PBEsol predicts that lanthanum and tantalum co-doped Hf0.5Zr0.5O2, monoclinic P21/c polymorph, 3.12% and 3.12% of cation sites respectively (σ = 0, single SQS configuration, Hf15Zr15LaTaO64) has a mean static permittivity (at fixed strain) of 20.1, a lowest principal static permittivity (at fixed strain) of 16.4, a middle principal static permittivity (at fixed strain) of 20.9 and a highest principal static permittivity (at fixed strain) of 23.1.
r2SCAN predicts that Hf0.5Zr0.5O2 in the polar orthorhombic Pca2_1 phase ((001) film, +1% biaxial strain, one Hf16Zr16O64 SQS) (remark: not checked against measurements) has a mean static permittivity (at fixed strain) of 24.8, a static permittivity normal to the film (at fixed strain) of 25.5, a mean optical permittivity of 4.87, a static permittivity along the long axis a (at fixed strain) of 21.1, a static permittivity along b (at fixed strain) of 27.8 and a static permittivity along the polar axis c (at fixed strain) of 25.5.
LDA predicts that TiO2 in the anatase structure with 1 interstitial Be accompanying 1 Be-for-Ti substitution per 8 formula units (minimum-energy configuration among those examined, no residual stress, sp. gr. P1, anatase parent-cell axes (a ≤ b), monodomain at constant strain and 0 K) (remark: the same calculation in r2SCAN+rVV10 missed its lab check; the cell is polar, so this may be a frozen ferroelectric's response) has a mean static permittivity of 39.4, a static permittivity along a of 46.3, a static permittivity along b of 49.1 and a static permittivity along c of 22.7.
r2SCAN predicts that HfO2 (polar orthorhombic, No. 29) doped with Y and Ta on 6.25% and 6.25% of the cation sites respectively ((001) film, -2% biaxial strain, one Hf28Y2Ta2O64 SQS) (remark: not checked against measurements) has a mean static permittivity (at fixed strain) of 20.7, a static permittivity normal to the film (at fixed strain) of 21.6, a mean optical permittivity of 4.75, a static permittivity along the long axis a (at fixed strain) of 18.4, a static permittivity along b (at fixed strain) of 22.0 and a static permittivity along the polar axis c (at fixed strain) of 21.6.